Computed values

According to rVV10, C<sub>4</sub>H<sub>10</sub>N<sub>2</sub>S<sub>4</sub> (No. 14) (+4.5% shear, axes [010] and [001]) (remark: doubtful) has a hole mass (harmonic mean over directions) of 1.328 m_e.

At the DFT (r2SCAN) level, MgCu2SnSe4 (I-4) (remark: doubtful: the gap is so narrow that the bands may be inverted) shows a hole mass (harmonic mean over directions) of 0.222 m_e.

According to DFT (r2SCAN), In<sub>4</sub>Ga<sub>2</sub>AlP<sub>7</sub> (No. 160) (+0.5% axial strain in the [1-100] direction) has a hole mass (harmonic mean over directions) of 0.235 m_e, an energy relative to the unstrained cell of 0.179 meV/atom and a uniaxial stress, positive in tension of 0.528 GPa.

At the DFT (PBEsol) level, CaPtO<sub>3</sub> (No. 186) shows a hole mass (harmonic mean over directions) of 1.823 m_e.

At the DFT (r2SCAN) level, ZnMoO4 (Cmcm) shows a hole mass (harmonic mean over directions) of 1.892 m_e.

According to PBEsol+D3(BJ), P<sub>2</sub>O<sub>5</sub> (No. 194) has a hole mass (harmonic mean over directions) of 1.954 m_e.

According to DFT (PBEsol), BaSrAl2F10 (Imm2) (remark: doubtful: it relaxed to a cell whose proportions differ from the given one's by over 8%) has a hole mass (harmonic mean over directions) of 7.242 m_e.

According to r2SCAN+rVV10, NaNCO (Cm) (remark: doubtful) has a hole mass (harmonic mean over directions) of 2.484 m_e.

According to DFT (PBEsol), KScS2 (P63/mmc) has a hole mass (harmonic mean over directions) of 0.548 m_e.

According to LDA (VWN), CaAt<sub>2</sub> (No. 164) (biaxial ε<sub>∥</sub> = +1%, (0001) plane) has a hole mass (harmonic mean over directions) of 0.562 m_e.

According to hybrid DFT (HSE06), MgSb<sub>2</sub>O<sub>6</sub> (No. 162) (remark: doubtful) has a hole mass (harmonic mean over directions) of 3.104 m_e.

According to optPBE-vdW, Pb<sub>2</sub>CdBeSe<sub>4</sub> (No. 156) has a hole mass (harmonic mean over directions) of 0.820 m_e.

According to r2SCAN+D3(BJ), H<sub>3</sub>PO<sub>4</sub> (No. 8) (remark: doubtful) has a hole mass (harmonic mean over directions) of 2.829 m_e.

At the r2SCAN+D3(BJ)-ATM level, C<sub>4</sub>H<sub>10</sub>N<sub>4</sub>Se<sub>2</sub> (No. 2) (at a pressure of 4 GPa) (remark: doubtful) shows a hole mass (harmonic mean over directions) of 1.473 m_e.

At the DFT (PBEsol) level, CuCNS (No. 186) (+2.25% shear, axes [0001] and [11-20]) shows a hole mass (harmonic mean over directions) of 0.719 m_e, an energy relative to the unstrained cell of 0.231 meV/atom and a shear stress of 0.203 GPa.

At the DFT (LDA) level, F (No. 166) (at a pressure of 2 GPa) (remark: doubtful) shows a hole mass (harmonic mean over directions) of 3.507 m_e.

At the HSE06+D3 level, C3H9BrSn (P21/m) (remark: doubtful) shows a hole mass (harmonic mean over directions) of 3.070 m_e.

According to optPBE-vdW, CHI3 (P63) (at 3 GPa) has a hole mass (harmonic mean over directions) of 0.626 m_e.

According to rev-vdW-DF2, Ge<sub>4</sub>SeF<sub>6</sub> (No. 146) (remark: doubtful) has a hole mass (harmonic mean over directions) of 0.782 m_e.

At the HLE17 level, Cd<sub>3</sub>GeS<sub>3</sub>Te (No. 38) (biaxial ε<sub>∥</sub> = -3%, (001) plane) shows a hole mass (harmonic mean over directions) of 0.734 m_e.

According to rVV10, C<sub>10</sub>H<sub>4</sub>F<sub>2</sub>O<sub>2</sub>Se (No. 62) has a hole mass (harmonic mean over directions) of 4.175 m_e, a shear modulus (Hill average) of 5.18 GPa, a Young's modulus (Hill average) of 13.90 GPa and a Poisson's ratio (Hill average) of 0.341.

According to optB88-vdW, MgY<sub>2</sub>SiO<sub>6</sub> (No. 148) (remark: doubtful) has a hole mass (harmonic mean over directions) of 2.041 m_e.

According to DFT (PBEsol), BiAs<sub>3</sub>Se<sub>6</sub> (No. 11) (biaxial ε<sub>∥</sub> = +1.5%, (001) plane) has a hole mass (harmonic mean over directions) of 0.536 m_e, an energy relative to the unstrained cell of 2.360 meV/atom and a mean in-plane stress, positive in tension of 1.078 GPa.

At the DFT (PBEsol) level, BaPb<sub>2</sub>Hf<sub>3</sub>O<sub>9</sub> (No. 65) (remark: doubtful) shows a hole mass (harmonic mean over directions) of 1.698 m_e.

At the DFT (r2SCAN) level, Mg<sub>5</sub>HgSSe<sub>5</sub> (No. 146) shows a hole mass (harmonic mean over directions) of 0.559 m_e.

At the vdW-DF3-opt1 level, Li<sub>3</sub>AgI<sub>4</sub> (No. 38) shows a hole mass (harmonic mean over directions) of 0.828 m_e.

At the hybrid DFT (HSE06) level, AuGaTe<sub>2</sub> (No. 122) (remark: doubtful: the gap is so narrow that the bands may be inverted) shows a hole mass (harmonic mean over directions) of 0.052 m_e.

At the BEEF-vdW level, SrBi2PbO6 (R3) shows a hole mass (harmonic mean over directions) of 6.415 m_e and a median energy of the optical transitions of 5.357 eV.

At the optB88-vdW level, Rb3NbSe2Te2 (Fmm2) shows a hole mass (harmonic mean over directions) of 0.886 m_e.

At the DFT (LDA) level, LiNbO3-type MgTiO3 (R3c) (+1.5% uniaxial strain along [1-100]) shows a hole mass (harmonic mean over directions) of 1.884 m_e.

According to rVV10, C<sub>6</sub>H<sub>6</sub>O<sub>4</sub> (No. 4) (remark: doubtful) has a hole mass (harmonic mean over directions) of 3.715 m_e.

According to DFT (LDA), YCuSe<sub>2</sub> (No. 12) has a hole mass (harmonic mean over directions) of 0.372 m_e.